First-principles data

[LAK ΔSCF on r2SCAN geometries] amorphous indium-gallium oxide (1:1 In:Ga), no defects, quench #6 (remark: such values missed their lab check; a learned potential made the glass): mean O 1s − In 3d core-level binding energy difference minus that of crystalline In2O3 = 0.12 eV, change in mean [BE(O 1s) − BE(Ga 2p)] vs. crystalline β-Ga2O3 = -0.21 eV
[HSE06 ΔSCF on r2SCAN geometries] amorphous In-Ga-Zn-O (In:Ga:Zn = 4:1:1), no defects, quench #5 (remark: such values missed their lab check; a learned potential made the glass): mean O 1s − In 3d core-level binding energy difference minus that of crystalline In2O3 = -0.05 eV, change in mean [BE(O 1s) − BE(Ga 2p)] vs. crystalline β-Ga2O3 = -0.35 eV, mean O 1s − Zn 2p core-level binding energy difference minus that of crystalline ZnO = -0.46 eV